Calculated properties

- tungsten(VI) oxide (P2_1/c), P on the W site: HSE06 (remark: the host's gap is unsure; not checked against measurements) transition level above valence band (+3/+2) 0.95 eV, transition level below conduction band (+3/+2) 2.16 eV, transition level above valence band (+2/+1) 1.75 eV, transition level below conduction band (+2/+1) 1.37 eV, transition level above valence band (+1/-1) 1.76 eV, transition level below conduction band (+1/-1) 1.36 eV
- a free-standing (11-20) film of 6 cation layers cut from α (corundum, R-3c) Ga2O3, indexed on a 5.0 × 5.0 × 13.4 Å cell, with 4 H2O taken up on each face per 39 Å² cell: r²SCAN on r²SCAN+rVV10 geometries (remark: the same calculation in r2SCAN+rVV10 missed its lab check) surface energy (mean of both faces, relative to the crystal and free H2O at 0 K) -0.50 J/m², energy change from the bare film (per H2O taken up, negative if favorable) -1.286 eV
- bare ruthenium(0001), reaction Hf(MeCp)2Me(OMe) → Hf(MeCp)2(OMe)* + Me* (Hf(MeCp)2Me(OMe) = methoxo(methyl)bis(methylcyclopentadienyl)hafnium) at a full inhibitor layer of butylphosphonic acid (bound by BuPO3H2 → PC4H10O3* + ½ H2; 5.7 per nm²), in-plane cell area 1.57 nm²: r²SCAN+rVV10 (remark: not checked against measurements; a surface atom is drawn up, over an unknown barrier; the reference layer relaxed to a lower form; the top may be a constrained point on the way into the layer) transition-state energy (relative to the separated reactants) 6.94 eV, shift of the transition-state energy by the inhibitor (inhibited less uninhibited surface, each at its best site) 8.65 eV
- a parallel bilayer of PtS2 on H-MoTe2 in AbA CaB stacking, sites lettered from the bottom, anions in capitals, strained to a common lattice: rev-vdW-DF2 (remark: not checked against measurements) valence band maximum relative to the vacuum above -5.378 eV, conduction band minimum relative to the vacuum above -4.818 eV
- β-silicon nitride, Br on the N site, at the 2c position, 3 × Si at ⟨d⟩ = 1.73 Å: HSE06 distance from the Br atom to its nearest neighbour, Si (charge +2) 2.30 Å, displacement of the Br atom from the lattice site (charge +2) 0.01 Å, distance from the Br atom to its nearest neighbour, Si (charge +1) 2.23 Å, displacement of the Br atom from the lattice site (charge +1) 0.18 Å, distance from the Br atom to its nearest neighbour, Si (charge 0) 2.22 Å, displacement of the Br atom from the lattice site (charge 0) 0.23 Å
- bare tungsten(110), reaction HfCp2Me2 → Hf(C5H5)2Me* + Me* (HfCp2Me2 = bis(cyclopentadienyl)dimethylhafnium) at a full inhibitor layer of acetylacetone (enol) (bound by Hacac → C5H7O2* + ½ H2; 2.7 per nm²), less one molecule per cell,, lateral cell area 1.48 nm², under 10 Pa of gas: transition-state theory on r²SCAN+rVV10 (remark: not checked against measurements; no saddle was found; the products lie above the transition state; with estimated vibrations) log10 of the forward rate per site in s⁻¹, ignoring the reverse reaction (250 °C) 3.4
- OH-terminated amorphous Al2O3 (7.2 OH nm⁻²), B2H6 adsorbed, in-plane cell area 1.11 nm²: transition-state theory on r²SCAN+rVV10 (remark: not checked against measurements; includes a surface proton's move; one patch of a glass that a learned potential made; the slab has a lower form) Arrhenius activation energy of molecular desorption (250 °C) 0.41 eV, log10 of the prefactor of molecular desorption in s⁻¹ (250 °C) 15.1, log10 of the rate constant of molecular desorption in s⁻¹ (150 °C) 10.2, log10 of the rate constant of molecular desorption in s⁻¹ (250 °C) 11.2, log10 of the rate constant of molecular desorption in s⁻¹ (350 °C) 11.8, log10 of the rate constant of molecular desorption in s⁻¹ (450 °C) 12.2
- vacant O site in low-density amorphous InGaZnO4 (mass density 5.24 g/cm³), avg. over sites: HISS (remark: a learned potential made the glass; not checked against measurements; in r2SCAN it would probably ionise first at most sites; a larger cell would probably lower r2SCAN's barrier at most sites) lowest single-hop barrier (charge 0, the vacancy moves) 1.76 eV
- clean (110) surface of molybdenum, Ga atom (bonded to 3 C, and to 3 Mo of the surface) of intact adsorbed GaMe3, at a coverage of 0.89/nm²: r²SCAN+rVV10 (remark: at best metastable, as a reacted form is lower) shortest bond length Ga-C 2.01 Å, longest bond length Ga-C 2.03 Å, shortest bond length Ga-Mo (to the surface) 2.70 Å, longest bond length Ga-Mo (to the surface) 2.72 Å, height above the adsorbate-free surface's top heavy atom 2.2 Å
- tantalum mononitride (P-6m2), freestanding nanowire (growth direction [2-1-10], diameter 0.92 nm), 18 atoms per unit cell, composition Ta9N9: RPBE on rescaled r²SCAN geometries (remark: functionals differ widely on its moments; another spin state competes) largest atomic magnetic moment 0.55 μB, lowest atomic magnetic moment (negative if opposed to the largest) -0.04 μB, net sum of the atomic magnetic moments (per 18-atom cell) 0.90 μB
- gaseous W(CH3)6, 10 Pa diluted in 100 Pa N2: unimolecular rate theory on CCSD(T)//PBE0-D3(BJ) (remark: the same calculation in ωB97M-V missed its lab check on main-group rates) log10 of an upper bound on the total one-step unimolecular decomposition rate in s⁻¹ (100 °C) -1.9, log10 of an upper bound on the total one-step unimolecular decomposition rate in s⁻¹ (200 °C) 2.6, log10 of an upper bound on the total one-step unimolecular decomposition rate in s⁻¹ (300 °C) 5.3, log10 of an upper bound on the total one-step unimolecular decomposition rate in s⁻¹ (400 °C) 6.3, temperature at which an upper bound on the total one-step unimolecular decomposition rate reaches 0.01 s⁻¹ 100 °C
- silver at the coincidence interface of copper (111) with silicon-terminated 3C-SiC(111), Γ = 1/0.72 atoms/nm², 13:9 interface supercell, twisted by 13.9°, SiC lattice strained -1.4% and -1.4%: r2SCAN (remark: this method missed its lab check; an idealized interface, with no sites tried inside the SiC; the conductor would break within itself first) Rice-Wang change in the work of separation per solute atom (negative if embrittling) (solute on the Cu fracture surface) -0.49 eV, change in the work of separation per area (solute on the Cu fracture surface) -0.11 J/m²
- bond scission in adsorbed C2H2 to give 2 CH* on Cu(111): harmonic transition-state theory on optB88-vdW//rev-vdW-DF2 (remark: the same calculation in rev-vdW-DF2 missed its lab check on barriers; the saddle has no imaginary mode on a rigid slab) log10 of the forward rate constant in s⁻¹ (200 °C) -8.4, log10 of the forward rate constant in s⁻¹ (300 °C) -4.7, log10 of the forward rate constant in s⁻¹ (400 °C) -2.1, log10 of the backward rate constant in s⁻¹ (300 °C, per site at unit coverages) 10.5, log10 of the reaction probability per collision from the gas (300 °C) -10.0
- the reaction Ni(CO)3* → Ni(CO)2* + CO* on Al/Ni-terminated NiAl(110): optB88-vdW//rev-vdW-DF2 (remark: the same calculation in rev-vdW-DF2 missed its lab check) activation barrier from the adsorbed reactant 0.28 eV
- the reaction (Cp)* → cyclo[CCHCHCHCH]* + H* on Co(0001): RPBE//rev-vdW-DF2 activation barrier from the adsorbed reactant 1.21 eV
- chlorine-terminated Si(001) 2×1 surface, band of the symmetric Si-Cl stretch of Cl bonded to Si (mixed with the motion of the slab's own bonds; Si-Si stretch of Si bonded to three Cl and Si; one mode per cell) at the reacting site after the step SiCl2(g) + Cl* → SiCl3* (at a surface Si atom), 2.4 nm² per periodic cell: PBEsol (remark: not checked against measurements; the product may have lower forms; less sure, as it couples to atoms that were held; rough, from few k-points) infrared intensity (per cell, summed over both in-plane directions) 3.3 km/mol
- the aqueous cleavage of the Si-O bond of Si(OSiH3)3-OH (a cluster model of SiO2) by OH⁻, 3 further explicit waters, etchant at 1 mol/L, associative path: LC-ωPBE-D3(BJ)/SMD//B3LYP-D4 (remark: this method missed its lab check; the change with temperature is unreliable) log10 of the Eyring rate per bond in s⁻¹ (80 °C, 1 mol/L of etchant) 1.7
- the reaction AlH(CH3)2Cl* → AlH(CH3)Cl* + CH3* on Al-terminated RuAl(100): harmonic transition-state theory on rev-vdW-DF2 (remark: this method missed its lab check on barriers; a lower path, on which other bonds change too, may exist) log10 of the forward rate constant in s⁻¹ (200 °C) -0.2, log10 of the forward rate constant in s⁻¹ (300 °C) 2.4, log10 of the forward rate constant in s⁻¹ (400 °C) 4.2, log10 of the backward rate constant in s⁻¹ (300 °C, per site at unit coverages) 1.1
- gaseous Ge(OAc)2, name: bis(acetato)germanium: binary-encounter-Bethe (BEB) theory on Hartree-Fock orbitals with an ωB97M-V threshold (remark: not checked against measurements) total electron-impact ionization cross section at 70 eV 15.9 Å², total electron-impact ionization cross section at 100 eV 16.1 Å², total electron-impact ionization cross section at 200 eV 13.5 Å², total electron-impact ionization cross section at 500 eV 8.26 Å², total electron-impact ionization cross section at 1000 eV 5.09 Å²
- gaseous Mo(acac)⁺, cation of: (acetylacetonato)molybdenum: ωB97M-V//ωB97X-D3(BJ) ground-state spin multiplicity 5
- Pt4 cluster on Ir(111), adsorption only, no surface reaction: r²SCAN+rVV10 (remark: this method missed its lab check; a larger cell may hold a lower, longer shape) energy of the heaped or upright form less the flat-lying form 0.86 eV
- breaking of the silicon-silicon bond in Si(SiH3)F2-SiH3 (a molecular model of silicon) by HCl under aqueous conditions, explicit solvation by 3 extra waters, 1 molar etchant in preassociated form, associative channel: ωB97M-V/SMD//B3LYP-D4 (remark: this method missed its lab check) Gibbs energy barrier at 25 °C (largest rise from the reactants or any minimum reached first) 112.8 kJ/mol, log10 of the Eyring rate per bond in s⁻¹ (25 °C, 1 mol/L of preassociated etchant) -7.0
- gaseous CH3C(O)CHCO, 10 Pa diluted in 100 Pa N2: unimolecular rate theory on r²SCAN-D4//PBE0-D3(BJ) (remark: the same calculation in ωB97M-V missed its lab check on main-group rates; faster routes may be missing; the fastest channel needs a change of spin, so may be far slower) log10 of an upper bound on the total one-step unimolecular decomposition rate in s⁻¹ (100 °C) -25.6, log10 of an upper bound on the total one-step unimolecular decomposition rate in s⁻¹ (200 °C) -16.2, log10 of an upper bound on the total one-step unimolecular decomposition rate in s⁻¹ (300 °C) -10.1, log10 of an upper bound on the total one-step unimolecular decomposition rate in s⁻¹ (400 °C) -5.8, temperature at which an upper bound on the total one-step unimolecular decomposition rate reaches 0.01 s⁻¹ 535 °C
- antiparallel bilayer of H-MoTe2 in AbA CbC stacking, sites labeled bottom to top, uppercase for anions and lowercase for cations: rev-vdW-DF2 with spin-orbit coupling (remark: not checked against measurements) valence band maximum relative to the vacuum above (at K) -4.957 eV, share of the valence band maximum on layer 1 from the bottom 50 %, share of the valence band maximum on layer 2 from the bottom 50 %, conduction band minimum relative to the vacuum above (at 0.60 of the way from Γ to K) -3.997 eV, share of the conduction band minimum on layer 1 from the bottom 50 %, share of the conduction band minimum on layer 2 from the bottom 50 %
- the gas-phase dissociative ionization e⁻ + HfCl4(PH3) → HfCl4 + PH3⁺ + 2 e⁻: PBE0-D3(BJ)//ωB97X-D3(BJ) (remark: not checked against measurements) thermochemical threshold energy at 0 K 10.17 eV
- monoclinic hafnia, P on the Hf site, charge 0, spin 1/2, about C1 symmetry, nucleus: O with 3 Hf at 2.09 to 2.16 Å, 2.65 Å from the atom with the most spin: HSE06 (remark: this charge is never the stable one) principal ¹⁷O hyperfine value (smallest in size) -9.55 MHz, principal ¹⁷O hyperfine value (middle in size) -9.60 MHz, principal ¹⁷O hyperfine value (largest in size) -29.1 MHz, core-polarization part of the isotropic ¹⁷O hyperfine coupling 5.03 MHz
- gaseous AlMe(OH)2, name: dihydroxo(methyl)aluminium: r²SCAN-D4//ωB97X-D3(BJ) (remark: not checked against measurements) vertical ionization energy 10.38 eV, adiabatic ionization energy 9.52 eV
- gas-phase dissociation SiH3(OMe) → SiH3 + OCH3: PBE0-D3(BJ)//ωB97X-D3(BJ) (remark: not checked against measurements) bond dissociation energy at 0 K 4.40 eV
- CH3CHCH3(a) → CH3CCH3(a) + H(a) step on the C49-TiSi2(021) slab terminated by Si (bulk cell with a < c < b): RPBE//rev-vdW-DF2 (remark: not checked against measurements) reaction energy (each species adsorbed separately) 0.73 eV
- a-InGaZnO (In:Ga:Zn = 1:1:2), In atom (bonded to 6 O at 2.12 to 2.24 Å), melt-quench model no. 5, without defects: LAK on r²SCAN geometries (remark: such values missed their lab check, which had only other elements; a learned potential made the glass) quadrupole coupling C_Q of ¹¹⁵In 145 MHz
- GaSb (F-43m), Fe on Ga's site at the coherent twin boundary on (111), a rotation twin, charge 0: r2SCAN Bader charge of Fe (on the site nearest the fault plane) 0.55 e, distance from Fe to its nearest atom (on the site nearest the fault plane) 2.622 Å, Bader charge of Fe (far from the fault) 0.55 e, distance from Fe to its nearest atom (far from the fault) 2.619 Å, relaxation volume (far from the fault) -1.8 Å³
- perovskite CaZrO3, (001) film at -2% biaxial strain, space group P21/m, pseudocubic axes a ≤ b, single domain at 0 K and fixed strain: PBEsol (remark: not checked against measurements) permittivity between fields of ±1 MV/cm (normal to the film) 38.6, polarization induced by 1 MV/cm (normal to the film) 3.33 μC/cm², energy density stored at 1 MV/cm (normal to the film) 1.65 J/cm³